β-Si3N4(0001) with 6.0 NH2 and 6.0 NH per nm², reaction N-SiH2(NEt2)* + NH2 → N-SiH2(NH2)* + NEt2 (ligand's substitution by a radical; following N-H* + SiH2(NEt2)2 → N-SiH2(NEt2)* + HNEt2; the grafted Si is bonded to one NH of the surface), 1.50 nm² cell by r2SCAN+rVV10 => d(Si–N) at the TS (bond formed) 2.21 Å, TS bond length of the Si–N bond that is cleaved 1.79 Å, νi(TS), lower bound 41 1/cm